{"formula": "methylated amorphous SiO2 (a model of SiOCH), with 2.8 Si-CH3 and 1.4 OH per nm², carrying the product of O-H* + Ru(EtCp)(dmpd) → O-Ru(EtCp)* + Hdmpd", "case": "reaction Ru(EtCp)* + H2 → RuH* + EtCpH, A = 1.45 nm², P = 10 Pa", "xc": "transition-state theory on r2SCAN+rVV10", "remark": "not checked against measurements; a structure isn't fully relaxed; from a constrained structure, not a true saddle; one patch of a glass that a learned potential made; the precursor's own reaction is doubtful; the slab may have a lower form; with estimated vibrations", "log10 of the net rate per site in s⁻¹, ignoring competing reactions (150 °C)": -35.7, "log10 of the net rate per site in s⁻¹, ignoring competing reactions (250 °C)": -27.4, "log10 of the net rate per site in s⁻¹, ignoring competing reactions (350 °C)": -21.8, "log10 of the net rate per site in s⁻¹, ignoring competing reactions (450 °C)": -17.8}
{"formula": "gaseous Cu(SiH3)", "xc": "ωB97X-D3(BJ)", "dipole moment [D]": 3.42}
{"formula": "reaction cyclo[C(CH2CH3)CH2CH2CH2CH]* → cyclo[C(CH2CH3)CH2CH2CHCH]* + H* on Ni/Si-terminated NiSi(010) (axes b < a < c)", "xc": "r2SCAN+rVV10//rev-vdW-DF2", "remark": "not checked against measurements", "reaction energy (each species adsorbed separately) [eV]": 0.17}
{"formula": "gaseous Hf(OMe)4(NCMe)⁻", "case": "doublet, anion of: (acetonitrile)tetramethoxohafnium", "xc": "ωB97X-D3(BJ)", "largest O-Hf-O angle [degrees]": 167}
{"formula": "amorphous Al2O3 with 7.2 OH per nm²", "case": "reaction [C5H7O2]* + Mo(NtBu)2(NMe2)2 → NMe2* + [C5H7O2]Mo(NtBu)2(NMe2) (Mo(NtBu)2(NMe2)2 = bis(tert-butylimido)bis(dimethylamido)molybdenum) at a full inhibitor layer of acetylacetone (enol) (bound by Hacac + OH* → C5H7O2* + H2O; 3.6 per nm²), 1.11 nm² cell, gas at 10 Pa", "xc": "transition-state theory on HSE06-D3(BJ)//r2SCAN+rVV10", "remark": "not checked against measurements; a lower path may exist; crowded by its periodic images; from a constrained structure, not a true saddle; one patch of a glass that a learned potential made; the slab has a lower form; with estimated vibrations", "log10 of the rate constant of the reaction from the adsorbed state in s⁻¹ (250 °C)": -52.7}
{"formula": "gas-phase proton-transfer reaction SiH3N(CH3)2 + N2H4 → SiH3NHNH2 + HN(CH3)2", "xc": "PW6B95-D3(BJ)//ωB97X-D3(BJ)", "remark": "the same calculation in ωB97M-V missed its lab check on activation energies", "activation enthalpy at 298 K (from separated reactants, singlet path) [kJ/mol]": 94.9}
{"formula": "Pca2₁ HfO2 with 3.12% Sr on cation sites, compensated by vacancies on 1.56% of O sites", "case": "film orientation (111), -1% biaxial strain, Hf31SrO63 simulation cell, one quasi-random structure", "xc": "r2SCAN+rVV10", "volume per cation site [Å³]": 32.97, "mean polar displacement of the anions from their fluorite sites [Å]": 0.288, "mean in-plane stress (positive if tensile) [GPa]": -4.0}
{"formula": "MeOH adsorbed on fluorinated bixbyite Y2O3(111), with 3.1 bridging F per nm²", "case": "molecular adsorption, coverage 0.52 nm⁻²", "xc": "r2SCAN+rVV10", "shortest bond from adsorbate O to surface Y [Å]": 2.41, "shortest hydrogen bond (O-H···F, from the adsorbate's H to the acceptor) [Å]": 1.61, "largest change in O-H bond length on adsorption [Å]": 0.029, "largest change in C-O bond length on adsorption [Å]": 0.012, "largest change in C-H bond length on adsorption [Å]": -0.003}
{"formula": "gaseous Mo(C6H6)2", "case": "name: bis(benzene)molybdenum", "xc": "ωB97M-V without VV10//ωB97X-D3(BJ)", "dipole moment [D]": 0.00}
{"formula": "a-InGaZnO4 functionalized with OH at 6.9 groups/nm²", "case": "surface Zn atom (bonded to 4 O; 2.6 Å below the adsorbate-free surface's top heavy atom) beside intact adsorbed ZnCl2, adsorbed at a surface density of 0.86 × 10¹⁴ per cm²", "xc": "r2SCAN ΔSCF on r2SCAN+rVV10 geometries", "remark": "its lab check passed, but had no case like this; one small patch, and a learned potential made the glass; the surface is metastable, as it has a lower form; a bond of the surface opens", "core-level Zn 2p3/2 binding-energy shift (relative to the substrate's own line) [eV]": 0.04, "initial-state part of the Zn 2p3/2 shift (relative to the substrate's own line) [eV]": -0.18, "final-state (screening) part of the Zn 2p3/2 shift (relative to the substrate's own line) [eV]": 0.22}
{"formula": "the gas-phase dissociative ionization e⁻ + MgI(OH) → MgI⁺ + OH + 2 e⁻", "xc": "CCSD(T)//ωB97X-D3(BJ)", "remark": "not checked against measurements", "thermochemical threshold energy at 0 K [eV]": 12.11}
{"formula": "layer of atomic F on the Ir(111) surface", "case": "F coverage of 5.2 atoms/nm²", "xc": "RPBE on rescaled rev-vdW-DF2 geometries", "remark": "the same calculation in rev-vdW-DF2 missed its lab check on pure metals; metastable, as a structure with another adatom moved lies lower", "mean adsorption energy per F atom (F taken from gaseous HF minus ½ H2, negative if exothermic) [eV]": 0.49}
{"formula": "gaseous ZrF3⁺", "case": "singlet, cation of: zirconium trifluoride", "xc": "ωB97X-D3(BJ)", "harmonic wavenumber (mode 1 of 6 in ascending order) [cm-1]": 132, "harmonic wavenumber (mode 2 of 6 in ascending order) [cm-1]": 177, "harmonic wavenumber (mode 3 of 6 in ascending order) [cm-1]": 184, "harmonic wavenumber (mode 4 of 6 in ascending order) [cm-1]": 763, "harmonic wavenumber (mode 5 of 6 in ascending order) [cm-1]": 766, "harmonic wavenumber (mode 6 of 6 in ascending order) [cm-1]": 767}
{"formula": "chain-C6 adsorbed on Al-terminated Al3Ta(110)", "case": "chain-C6: a chain of bare carbon atoms", "xc": "rev-vdW-DF2", "remark": "this method missed its lab check", "formation energy (against CH4(g) and H2(g)) [eV]": 11.11}
{"formula": "tetragonal polymorph of Hf0.5Zr0.5O2 (P42/nmc) with titanium replacing 12.5% of the host cations", "case": "epitaxially strained to the (111) plane of the polar phase at 0% biaxial strain, in its own lowest-energy orientation, single Hf14Zr14Ti4O64 SQS", "xc": "r2SCAN+rVV10", "remark": "this method missed its lab check; the tetragonal cell is distorted, and is tetragonal only on average", "mean static permittivity (at fixed strain)": 54.7, "static permittivity normal to the film (at fixed strain, with its fourfold axis at about 55° to the film's normal)": 63.4, "lowest principal static permittivity (at fixed strain)": 19.3, "middle principal static permittivity (at fixed strain)": 50.0, "highest principal static permittivity (at fixed strain)": 94.7}
{"formula": "Zr5CdPb3", "sg": "P6_3/mcm, no. 193", "case": "r2SCAN-optimized geometry", "xc": "HSE06 + Boltzmann transport with a constant relaxation time", "remark": "the same calculation in r2SCAN missed its lab check on Hall coefficients for a constant mean free path; so anisotropic that a polycrystal's value can lie far from the mean", "ordinary weak-field Hall coefficient at 295 K (negative if electron-like) (field along a) [×10⁻¹⁰ m³/C]": -5.42, "ordinary weak-field Hall coefficient at 295 K (negative if electron-like) (field along c) [×10⁻¹⁰ m³/C]": 10.8, "ordinary weak-field Hall coefficient at 295 K (negative if electron-like) (averaged over directions) [×10⁻¹⁰ m³/C]": -0.016}
{"formula": "antipolar orthorhombic (Pbca) HfO2 with La on 6.25% of the cation sites and F on 3.12% of the anion sites", "case": "stress-free, one quasi-random Hf30La2O62F2 cell", "xc": "GGA-PBEsol", "remark": "not checked against measurements", "shortest edge of the pseudocubic cell [Å]": 5.041, "middle edge of the pseudocubic cell [Å]": 5.097, "longest edge of the pseudocubic cell [Å]": 5.242}
{"formula": "third transition state in the aqueous cleavage of the Si-N bond of Si(NH2)2F-NHSiH3 (a cluster model of silicon nitride) by NH2OH (by its O)", "case": "3 further explicit waters, etchant at 1 mol/L, associative path; at this point: H transfer", "xc": "B3LYP-D4/C-PCM", "Si-N distance (bond to the leaving group) [Å]": 1.764, "magnitude of the imaginary frequency [cm-1]": 701}
{"formula": "a-In2O3", "case": "O atom (bonded to 3 In; 3.75 Å from the defect) at interstitial H (charge +1; as a hydroxyl; nearest metals In at 2.9 Å, In at 2.9 Å, In at 2.9 Å, In at 3.1 Å and In at 3.1 Å)", "xc": "LAK on r2SCAN geometries", "remark": "such values missed their lab check; a learned potential made the glass", "quadrupole coupling C_Q of ¹⁷O [MHz]": 5.58}
{"formula": "the gas-phase ion-pair formation e⁻ + Co(CO)(NO)(N2) → Co(CO)(N2)⁺ + NO⁻ + e⁻", "xc": "ωB97M-V//ωB97X-D3(BJ)", "remark": "not checked against measurements; spin-contaminated", "thermochemical threshold energy at 0 K [eV]": 7.84}
{"formula": "Ga dangling bond (back-bonds to two As and one O) near Al2O3 on In0.5Ga0.5As(001) with a cation-terminated surface", "case": "depth 0.3 Å in In0.5Ga0.5As from interface 2, between its lower cation-terminated (001) face and Al2O3", "xc": "HSE", "remark": "one site in one model; shallow levels aren't counted", "stable charge across the gap of In0.5Ga0.5As [e]": 1}
{"formula": "W", "sg": "Im-3m", "case": "Li on W's site at the top of the slip by 1/2[11-1] on (112)", "xc": "r²SCAN", "Bader charge of Li (on the site nearest the fault plane) [e]": 0.82, "distance from Li to its nearest atom (on the site nearest the fault plane) [Å]": 2.659, "Bader charge of Li (far from the fault) [e]": 0.83, "distance from Li to its nearest atom (far from the fault) [Å]": 2.748, "relaxation volume (far from the fault) [Å³]": -2.9}
{"formula": "polar orthorhombic (Pca21) ZrO2 with Se on 1.56% of the anion sites", "case": "Zr32O63Se cell at its equilibrium lattice parameters", "xc": "HSE", "remark": "not checked against measurements", "calculated band gap (counting any defect levels) [eV]": 4.11}
{"formula": "gas-phase electron–AsHBr2 collision process yielding the AsBr2⁺ fragment ion, a neutral H atom and 2 free electrons", "xc": "CCSD(T)//ωB97X-D3(BJ)", "remark": "not checked against measurements", "thermochemical threshold energy at 0 K [eV]": 11.14}
{"formula": "strontium–thallium neutral-atom pair in isolation", "case": "ΔE = E_pair − ΣE_atom, lowest electronic state identified", "xc": "scalar-relativistic CCSD(T)", "remark": "not checked against measurements; lacks spin-orbit coupling, which matters here", "interaction energy (1.1 Å apart) [eV]": 180.2, "interaction energy (1.2 Å apart) [eV]": 120.6, "interaction energy (1.3 Å apart) [eV]": 82.46, "interaction energy (1.4 Å apart) [eV]": 57.34, "interaction energy (1.5 Å apart) [eV]": 40.35, "interaction energy (1.6 Å apart) [eV]": 28.67}
{"formula": "Si(111) terminated with one H per outermost Si atom", "case": "etch step Cl2(g) → Cl (on a further Si) + Cl (on a further Si), with the surface's Si-Si and Si-Si and Si-H parted (the first reaction of Cl2 near the Si-Si back bond of (*Si)2SiCl2; once the site has reacted with 1 HCl), cell area 1.15 nm²", "xc": "transition-state theory on RPBE//r2SCAN+rVV10", "remark": "r2SCAN+rVV10 missed its lab check on barriers; another bond may react more easily", "log10 of the rate of crossing the barrier in s⁻¹ (from the gas at 1 Torr, per free site, 25 °C)": -12.7, "log10 of the rate of crossing the barrier in s⁻¹ (from the gas at 1 Torr, per free site, 250 °C)": -5.9, "log10 of the rate of crossing the barrier in s⁻¹ (from the gas at 1 Torr, per free site, 600 °C)": -2.0}
{"formula": "diffusion of Te along the fcc Ag Σ5 (310)[001] symmetric tilt GB", "xc": "RPBE", "remark": "the same calculation in r2SCAN missed its lab check", "migration barrier of the pair of substitutional Te and a vacancy on Ag sites (along [001]) [eV]": 0.56, "migration barrier of the pair of substitutional Te and a vacancy on Ag sites (along [1-30]) [eV]": 0.63, "migration barrier of the Te interstitial or interstitialcy (along [001]) [eV]": 0.44, "migration barrier of the Te interstitial or interstitialcy (along [1-30]) [eV]": 0.56}
{"formula": "a-Ga2O3", "case": "Ga atom (neighbours O at 1.87, 1.91 and 1.92 Å; H at 2.16 Å; nearest metal Ga at 2.81 Å; 1.84 Å from the defect) with the most spin in its sphere at an O vacancy holding one H (charge 0; as H on metal; the missing O was bonded to 3 Ga; nearest metals Ga at 1.8 Å, Ga at 1.9 Å, Ga at 2.1 Å, Ga at 3.1 Å and Ga at 3.3 Å)", "xc": "HSE06 on r2SCAN geometries", "remark": "not checked against measurements; a learned potential made the glass; this method's Ga and In couplings were 30 to 70% too small in two measured radicals; the isotropic part lacks core polarization; this form is never the stable one in HSE06", "isotropic ⁶⁹Ga hyperfine coupling [MHz]": 2387, "principal ⁶⁹Ga hyperfine value (smallest in size) [MHz]": 2331, "principal ⁶⁹Ga hyperfine value (middle in size) [MHz]": 2334, "principal ⁶⁹Ga hyperfine value (largest in size) [MHz]": 2497}
{"formula": "boron–vanadium neutral-atom pair in isolation", "case": "energies in the center-of-mass system, classical scattering by the repulsive branch of the lowest state identified", "xc": "scalar-relativistic r2SCAN", "remark": "not checked against measurements", "momentum-transfer cross section (at 100 eV) [Å²]": 1.80, "momentum-transfer cross section (at 300 eV) [Å²]": 1.01, "momentum-transfer cross section (at 1000 eV) [Å²]": 0.422, "momentum-transfer cross section (at 3000 eV) [Å²]": 0.166}
{"formula": "amorphous In-Ga-Zn oxide (In:Ga:Zn = 1:3:6)", "case": "42 Zn atoms, defect-free, quenched sample 2", "xc": "r²SCAN", "remark": "not checked against measurements; a learned potential made the glass", "standard deviation over atoms of the initial-state Zn 1s shift [eV]": 0.35, "lowest initial-state Zn 1s binding-energy shift (relative to their mean) [eV]": -0.91, "highest initial-state Zn 1s binding-energy shift (relative to their mean) [eV]": 0.66}
{"formula": "HF-mediated B–O bond cleavage of [BF(OH)2-OH]⁻ in water", "case": "extra explicit waters: 3, etchant: 1 M, mechanism: direct (no adduct), path: alternative to the lowest found", "xc": "PBE0-D3(BJ)/SMD//B3LYP-D4", "remark": "this method missed its lab check", "Gibbs energy barrier at 25 °C (largest rise from the reactants or any minimum reached first) [kJ/mol]": 65.6}
{"formula": "intermediate of the gas-phase ligand exchange TaF5 + Al(N(CH3)2)3 → Ta(N(CH3)2)F4 + Al(N(CH3)2)2F", "case": "2S+1 = 1, both reactant-side and product-side bonds present", "xc": "PBE0-D3(BJ)//ωB97X-D3(BJ)", "remark": "not checked against measurements", "enthalpy at 298 K relative to the separated reactants [kJ/mol]": -179.8}